Task: estimate the r2SCAN+rVV10 result for C6H16F4N2Si in P21.
Answer: electron effective mass mn* (density of states) 1.4 mₑ, effective density of states in the conduction band at 300 K 4.3e+19 cm⁻³, ΔE to next CB 0.25 eV, effective mass of a hole (m*h) 4.2 mₑ, mh* (DOS) 4.3 mₑ and effective density of states in the valence band at 300 K 2.3e+20 cm⁻³

Q: What does r²SCAN give for rhombohedral calcium zirconium nitride (CaZrN2) in R-3m, No. 166?
A: The electron effective mass mn* (density of states) is 0.86 mₑ, the effective density of states in the conduction band at 300 K is 2e+19 cm⁻³, the ΔE to next CB is 4.22 eV, the effective mass of a hole (m*h) is 0.52 mₑ, the mh* (DOS) is 0.89 mₑ and the effective density of states in the valence band at 300 K is 2.1e+19 cm⁻³.